First-principles data

PBEsol run on Ga4P3N (P-43m), Se substituting for N, 1 in 4 finished: density of states within about 0.4 eV of the Fermi energy = 0.084 states/eV per atom
PBEsol run on L11 CuNi, Li substituting for Ni, 6.25% Li substitution (remark: doubtful) finished: density of states within about 0.4 eV of the Fermi energy = 0.862 states/eV per atom, spin polarization near the Fermi level = -15.19 %, total spin moment per cell = 2.176 μ_B, maximum spin magnetic moment on a single atom = 0.187 μ_B
PBEsol run on Nb2Ti3N5 (C2/m), O substituting for N (site 3 of 3), site fraction 1/15 finished: density of states within about 0.4 eV of the Fermi energy = 0.420 states/eV per atom
PBEsol run on MoW6 (P-1) finished: density of states within about 0.4 eV of the Fermi energy = 0.507 states/eV per atom
PBEsol run on L12 PtPd3 (remark: doubtful) finished: density of states within about 0.4 eV of the Fermi energy = 1.551 states/eV per atom
r2SCAN run on Ti3TaO8 (Pmmm) finished: density of states within about 0.4 eV of the Fermi energy = 0.505 states/eV per atom
PBEsol run on MoTi3Zr2N6 (Cm) finished: density of states within about 0.4 eV of the Fermi energy = 0.415 states/eV per atom
AM05 run on La2BiO2 (I4/mmm), neutral La vacancy, 25-atom cell finished: density of states within about 0.4 eV of the Fermi energy = 0.269 states/eV per atom